Crystal & Space group & System & Method & Remark & Result \\
\hline
Mn2SbBr & No. 160 & - & rev-vdW-DF2 & - & formation energy per atom 0.02 eV atom⁻¹ \\
SnSi6C4Ge3 & No. 160 & - & AM05 & - & formation energy per atom 0.17 eV atom⁻¹ \\
HfZrGe2S8 & No. 3 & - & PBE & - & theoretical band-gap energy 1.19 eV \\
HfSe2 & Pa-3 & - & LDA+SOC & doubtful: it includes the strain energy of another functional's geometry & formation energy per atom -1.02 eV atom⁻¹ \\
In2PAs & No. 6 & Pm-ordered, unlike-pair fraction 44% & PBEsol & - & formation energy per atom -0.21 eV atom⁻¹ \\
Hg2AsI & R-3m & - & PET-MAD-S 1.6 (machine-learned potential) & - & Voigt–Reuss–Hill shear modulus 5.64 GPa; Young's modulus E in the Hill approximation 16.22 GPa; elastic stiffness coefficient c11 52.40 GPa; elastic stiffness coefficient c12 39.54 GPa; elastic stiffness coefficient c13 33.37 GPa; elastic stiffness coefficient c33 67.93 GPa \\
Cr5ZnAs3 & No. 165 & - & PBE & - & formation energy per atom 0.08 eV atom⁻¹ \\
Ir2GaPb & No. 187 & fixed Ir2GaSb cell & r2SCAN & - & density of states N(E) averaged over approximately E_F ± 0.2 eV 0.472 states/eV per atom; mean magnitude of the group velocity on the Fermi surface 4.183 10⁵ m/s \\